At the PBEsol+DMFT level, Co substituting for Hg in HgTe (P3221) (16.7% Co) shows a largest lasting moment of a d shell in the paramagnet of 0.395 μB and a largest instantaneous moment of a d shell of 1.370 μB.
At the GAM level, Pb substituting for Sb in SnSbAs2 (R3m) (1 in 7) shows a density of states within about 0.4 eV of the Fermi level of 0.406 states/eV per atom.
According to DFT-PBEsol, Co₅Pd₂ intermetallic (#12) has a net moment of 1.31 μB per atom.
According to DFT-HSE06, the (010) surface plane of AlGa₂B₂P₅ (#8) (slab thickness = 7.1 Å) has a mean distance to the nearest neighbour of 2.064 Å, a distance between the film's outermost nuclei of 6.016 Å and a shortest distance between two atoms of 1.918 Å.
According to DFT-PBEsol, cubic perovskite SrFeO3 (Pm-3m) has a lattice constant a of 3.783 Å. In experiments on it, a = 3.87 Å (perovskite, cubic or pseudocubic perovskite cell; oxygen content given as 3-x).
At the DFT-r2SCAN level, a Pd(Au) center in AuAg₂Sn intermetallic (#119) (1 of 8 replaced) shows a density of states within about 0.4 eV of the Fermi level of 0.227 states/eV per atom.
At the vdW-DF2 level, Pb substituting for In in L12 Pt3In (Pm-3m) (12.5% Pb) shows a density of states within about 0.4 eV of the Fermi level of 0.800 states/eV per atom.
At the DFT-HSE06 level, the (100) surface plane of Ir₄Pt₅ intermetallic (#139) (slab thickness = 16.5 Å) shows a work function of 5.19 eV.
According to DFT-r2SCAN, the (010) surface plane of Y₆AsSe₅ (#12) (slab thickness = 6.0 Å) has a surface energy of 0.92 J/m².
At the DFT-r2SCAN level, a Pt(Ag) center (site 3 of 4) in Ag₉ZnAl₂ intermetallic (#123) (1 of 18 replaced) (remark: doubtful: the k-mesh, or the interpolation on it, may be too coarse) shows a lattice constant a of 3.977 Å and a lattice constant c of 12.48 Å.
At the DFT-r2SCAN level, ZrNi6Pt2 (Immm) shows a density of states within about 0.4 eV of the Fermi level of 1.218 states/eV per atom and an energy of mixing from ZrPt8 and ZrNi8 in the I4/mmm structure of -22.41 meV/atom.
At the DFT-r2SCAN level, the (110) surface of Ir4Ni5 (I4/mmm) (5.5 Å film) shows a density of states within about 0.2 eV of the Fermi level of 1.696 states/eV per atom.
At the DFT-r2SCAN level, a Sb(S) center (site 3 of 7) in cadmium mercury zinc sulfide Cd₄HgZn₂S₇ (#8) (1 of 21 replaced) shows a lattice constant a of 13.43 Å, a lattice constant b of 4.083 Å, a lattice constant c of 12.35 Å, a mean distance from the doped site to its 4 nearest neighbours of 2.695 Å and a change in volume per atom of 1.748 %.
At the PET-OMat-S (machine-learned potential) level, an Al(Zn) center in YRh₂Zn₃ intermetallic (#191) (1 of 18 replaced) shows a substitution energy of -0.79 eV.
At the HSE12 level, the (110) surface plane of Zn₂OS (#122) (slab thickness = 7.0 Å) shows an electron affinity of 3.56 eV.
According to MACE-MPA-0 (machine-learned potential), the (110) surface plane of manganese mononitride (#87) (slab thickness = 15.8 Å) has a surface energy of 0.44 J/m².
At the DFT-r2SCAN level, a neutral Mg(P) center in barium magnesium phosphide BaMg₂P₂ (#139) (simulation box of 45 atoms) shows a mean outward shift of the defect site's first shell of neighbours of -0.067 Å and a largest shift of a host atom of 0.284 Å.
According to DFT-HSE06, the (10-10) surface plane of tin telluride (#194) (slab thickness = 11.2 Å) (remark: doubtful: it includes the strain energy of another functional's geometry) has a surface energy of 0.21 J/m².
At the DFT-PBEsol level, Cr₁₂IrRh₃ intermetallic (#202) shows a density of states within about 0.4 eV of the Fermi level of 1.401 states/eV per atom and an energy of mixing from Cr3Ir and Cr3Rh in the Pm-3n structure of -0.593 meV/atom.
According to DFT-HSE06, the (11-20) surface of CaPdCuGa (R3m) (4.3 Å film) (remark: doubtful) has a work function of 3.75 eV.
According to DFT-PBEsol, the (11-20) surface plane of AlTi₄C₂S (#187) (slab thickness = 6.2 Å) has a computed band gap of 0.00 eV.
At the r2SCAN0 level, Sr₂GeS₄ (#70) shows a computed band gap of 4.25 eV.
At the DFT-r2SCAN level, an Al(Ni) center (site 1 of 2) in La438 (#69) (1 of 6 replaced) shows a density of states within about 0.4 eV of the Fermi level of 0.087 states/eV per atom, a spin polarisation near the Fermi level of 36.79 %, a net spin moment of the cell of 4.72 μB and a largest spin moment on one atom of 1.016 μB.
At the DFT-r2SCAN level, the (110) surface of TiTaNbIr (F-43m) (13.4 Å film) shows a computed band gap of 0.00 eV.